DFT results

According to LAK on r²SCAN geometries, an O atom (neighbours Ga at 1.95 Å (which has 5 O), In at 2.17 Å (6 O), In at 2.19 Å (5 O), In at 2.20 Å (4 O); 3.11 Å from the defect) at an O vacancy holding one H (charge 0; as H on metal; the missing O was bonded to 1 In, 1 Ga and 1 Zn; nearest metals Zn at 2.1 Å, Ga at 2.2 Å, In at 2.3 Å, Zn at 2.8 Å and In at 3.0 Å) in InGaZnO4 in a low-density amorphous state at 5.24 g/cm³ (remark: not checked against measurements; a learned potential made the glass; this form is never the stable one in HSE06) has an oxygen-17 isotropic hyperfine coupling (HFC) of -73.3 MHz, a ¹⁷O hyperfine tensor eigenvalue closest to zero of -63.7 MHz, a principal value of A(¹⁷O) with the second-largest magnitude of -64.0 MHz and an oxygen-17 principal hyperfine parameter A of largest magnitude of -92.2 MHz.